Simulation summary

According to r2SCAN, Co replacing Mo at the (114)[11̄0] STGB in C11b MoSi₂ (area per solute atom of 0.81 nm²) (remark: not checked against measurements) has a solute segregation energy to the energetically preferred site from a substitutional site in bulk MoSi₂ (negative if bound) of -1.74 eV.